Simulation summary

crystal  symmetry  system  functional  no. of unpaired electrons for defect charge +1  no. of unpaired electrons for defect charge 0  Mn site-projected magnetic moment inside the PAW augmentation sphere, defect charge +1 [Bohr magnetons]  Mn site-projected magnetic moment inside the PAW augmentation sphere, defect charge 0 [Bohr magnetons]
Mg3CdTe4  P-43m  Mn on Mg's site, an ordered alloy  r²SCAN+rVV10  4  5  4.18  4.40